| Crystal | System | Method | Remark | Chemical shift of the O K absorption edge onset vs. the same atom with the defect absent [eV] | O K-edge NEXAFS centroid shift referenced to the same atom without the defect [eV] |
|---|---|---|---|---|---|
| InGaZnO4 in the amorphous state | O atom (neighbours Ga at 1.91 Å (which has 4 O), Zn at 1.93 Å (4 O), Zn at 2.13 Å (4 O), In at 2.18 Å (3 O); 2.52 Å from the defect) at an O vacancy (charge 0; the missing O was bonded to 3 In and 1 Zn; nearest metals In at 1.3 Å, In at 2.1 Å, Zn at 2.2 Å, In at 2.9 Å and Ga at 3.0 Å) | r²SCAN with half a core hole | such values missed their lab check; a learned potential made the glass | -0.16 | -0.24 |
| Ga2O3 in the amorphous state | O atom (neighbours Ga at 1.87 Å (which has 4 O), Ga at 1.89 Å (4 O), Ga at 1.90 Å (5 O); 2.65 Å from the defect) at an O vacancy (charge 0; the missing O was bonded to 3 Ga; nearest metals Ga at 1.5 Å, Ga at 1.6 Å, Ga at 2.5 Å, Ga at 3.3 Å and Ga at 3.3 Å) | r²SCAN with a full core hole | such values missed their lab check; a learned potential made the glass | 0.11 | -0.10 |
| a-InGaZnO (In:Ga:Zn = 10:1:1) | O atom (neighbours In at 2.08 Å (which has 5 O), In at 2.17 Å (5 O), In at 2.31 Å (6 O), In at 2.42 Å (6 O); 2.47 Å from the defect) at an O vacancy (charge +2; the missing O was bonded to 4 In; nearest metals In at 2.3 Å, In at 2.4 Å, In at 2.4 Å, In at 2.8 Å and In at 3.4 Å) | r²SCAN with half a core hole | such values missed their lab check; a learned potential made the glass | -1.08 | 0.26 |
| amorphous In-Ga-Zn oxide (In:Ga:Zn = 4:2:3) | O atom (neighbours Ga at 1.82 Å (which has 4 O), Zn at 2.04 Å (3 O), In at 2.10 Å (5 O); 2.38 Å from the defect) at an O vacancy (charge +2; the missing O was bonded to 2 In, 1 Ga and 1 Zn; nearest metals Zn at 1.8 Å, Ga at 2.5 Å, In at 2.6 Å, In at 2.7 Å and Zn at 3.5 Å) | LAK with a full core hole on r²SCAN geometries | such values missed their lab check; a learned potential made the glass; the structure isn't a minimum in HSE06 | 0.74 | 0.06 |
| a-InGaZnO (In:Ga:Zn = 1:1:2) | O atom (neighbours Ga at 1.89 Å (which has 4 O), Zn at 1.97 Å (4 O), Zn at 2.01 Å (4 O), Zn at 2.04 Å (4 O); 2.21 Å from the defect) at an O vacancy (charge +2; the missing O was bonded to 2 Ga and 1 Zn; nearest metals Ga at 1.7 Å, Zn at 1.9 Å, Ga at 1.9 Å, Zn at 3.3 Å and In at 3.3 Å) | r²SCAN with a full core hole | such values missed their lab check; a learned potential made the glass; the structure isn't a minimum in HSE06; includes a lasting rearrangement of the glass | 0.91 | -0.05 |
| a-InGaZnO (In:Ga:Zn = 5:1:3) | O atom (of a hydroxyl; neighbours Ga at 1.90 Å (which has 4 O), Zn at 1.99 Å (4 O); H at 0.966 Å; 0.97 Å from the defect) at interstitial H (charge +1; as a hydroxyl; nearest metals Ga at 2.4 Å, Zn at 2.5 Å, Zn at 2.6 Å, Zn at 3.1 Å and Ga at 3.2 Å) | r²SCAN with half a core hole | such values missed their lab check; a learned potential made the glass; includes a lasting rearrangement of the glass | 2.27 | 1.35 |
| a-InGaZnO (In:Ga:Zn = 2:1:1) | O atom (neighbours Ga at 1.83 Å (which has 4 O), Zn at 1.94 Å (4 O), In at 2.10 Å (5 O); 3.05 Å from the defect) at an O vacancy (charge +2; the missing O was bonded to 1 In, 2 Ga and 1 Zn; nearest metals Ga at 2.1 Å, Ga at 2.2 Å, In at 2.7 Å, Ga at 3.0 Å and Zn at 3.1 Å) | r²SCAN with half a core hole | such values missed their lab check; a learned potential made the glass; includes a lasting rearrangement of the glass | -0.13 | 0.03 |
| a-InZnO (In:Zn = 1:1) | O atom (neighbours Zn at 1.93 Å (which has 4 O), In at 2.08 Å (5 O), Zn at 2.12 Å (4 O), In at 2.24 Å (6 O); 2.93 Å from the defect) at an O vacancy (charge +2; the missing O was bonded to 1 In and 3 Zn; nearest metals Zn at 2.3 Å, Zn at 2.3 Å, Zn at 2.5 Å, In at 2.5 Å and Zn at 3.0 Å) | LAK with a full core hole on r²SCAN geometries | such values missed their lab check; a learned potential made the glass | -0.07 | 0.13 |
| a-InGaZnO (In:Ga:Zn = 3:1:2) | O atom (of a hydroxyl; neighbours Zn at 1.94 Å (which has 4 O), In at 2.13 Å (6 O), In at 2.31 Å (5 O); H at 1.046 Å; 1.05 Å from the defect) at interstitial H (charge +1; as a hydroxyl; nearest metals Zn at 2.3 Å, Zn at 2.4 Å, In at 2.6 Å, In at 2.6 Å and In at 2.8 Å) | r²SCAN with half a core hole | such values missed their lab check; a learned potential made the glass | 2.23 | 1.59 |